Compound & Symmetry & Functional & Result \\
\hline
CSi2Ti2Y2 & I4/mmm & r2SCAN meta-GGA & crystallographic density D_x 4.41 g/cc \\
Ga2La5Zn & I4/mcm & r2SCAN meta-GGA & Zn atomic magnetic moment μ(Zn) -0.07 μ_B \\
C7H4AsF7N4S3 & P-1 & r2SCAN+rVV10 & energy above the hull (EAH) 282 meV/atom; atomization energy per atom 4.49 eV/atom; crystallographic density D_x 2.30 g/cc \\
C14H13N3O4S2 & P-1 & r2SCAN+rVV10 & ⟨V_Bader⟩(C) 9.4 Å^3; ⟨V_Bader⟩(H) 5.7 Å^3; ⟨V_Bader⟩(O) 17.0 Å^3; ⟨V_Bader⟩(N) 13.5 Å^3; ⟨V_Bader⟩(S) 14.8 Å^3 \\